With r2SCAN ΔSCF on r2SCAN+rVV10 geometries, we obtain for a C atom (in C10H10LaO3; bonded to H, 2 C and La; C-C 1.42 to 1.51 Å, C-La 2.68 Å) of the adsorbed product of the step O-La(C5H5)2* + O3 → O-La(C5H5)(C5H5O3)* (earlier: LaCp3 binds at O-H and loses Cp as CpH) on α-cristobalite SiO₂(101) surface with 4.9 single silanol groups per nm² (0.61 nm⁻² coverage) (remark: not checked against measurements; the product may have lower forms) a core-level C 1s binding-energy shift (relative to C bonded to H, 2 C and La in gaseous LaCp3) of -1.12 eV, an initial-state part of the C 1s shift (relative to C bonded to H, 2 C and La in gaseous LaCp3) of -0.42 eV and a final-state (screening) part of the C 1s shift (relative to C bonded to H, 2 C and La in gaseous LaCp3) of -0.70 eV.